## SnGe$_{2}$Si$_{2}$ (space group Cm)
GFN1-xTB (tight binding) results
lowest optical phonon at the zone centre (negative if imaginary): 36.35 cm⁻¹

## Ga$_{2}$Al$_{2}$NP$_{3}$ (space group P1)
GFN1-xTB (tight binding) results
volume: 19.3 Å³ per atom

## Hf$_{2}$GeSiO$_{8}$ (space group Cmm2)
B3LYP results
calculated band gap: 4.87 eV

## Ba2ZnN2 (space group I4/mmm), -3% biaxial strain in the (100) plane
DFT-LDA results
lowest optical phonon at the zone centre (negative if imaginary): 45.13 cm⁻¹

## CsY2CAs (space group P4mm)
GGA-PBEsol results
remark: doubtful
hole mass (harmonic mean over directions): 0.592 m_e

## Nb7Mo (space group Pm-3)
PET-MAD-S 1.6 (machine-learned potential) results
longitudinal speed of sound in a polycrystal: 4.856 km/s
transverse speed of sound in a polycrystal: 2.382 km/s
elastic Debye temperature: 304.1 K

## tantalum hafnium carbide TaHf$_{2}$C$_{3}$ (space group P-3m1)
PET-MAD-S 1.6 (machine-learned potential) results
volume: 12.0 Å³ per atom

## Bi2SSeTe (space group R3m)
PET-OMAD-S+D3(BJ) (machine-learned potential) results
elastic constant C44: 38.63 GPa